- IrPtP (F-43m, cubic): DFT-r2SCAN atomic volume 14.8 Å3/atom
- TiIr5PtSn (P4/mmm): DFT-r2SCAN atomic volume 15.0 Å3/atom